## amorphous InGaZnO$_4$ with a low mass density of 4.75 g cm⁻³, O atom (bonded to 2 In, 1 Ga and 1 Zn; 1.93 Å from the defect) at interstitial H (charge -1; as a hydroxyl; nearest metals Zn at 2.3 Å, In at 2.6 Å, In at 2.7 Å, In at 2.8 Å and Ga at 2.9 Å)
LAK on r2SCAN geometries results
remark: such values missed their lab check; a learned potential made the glass; metals trap two of the electrons, and in HSE06 such forms are almost never as stable as charge +1; includes a lasting rearrangement of the glass
NQCC C_Q for ¹⁷O: 2.41 MHz